Calculated properties

| Crystal | Space group | Method | Volume [Å³ per atom] |
|---|---|---|---|
| Fe4Ni5Pt | Amm2 | PET-OMat-S (machine-learned potential) | 11.7 |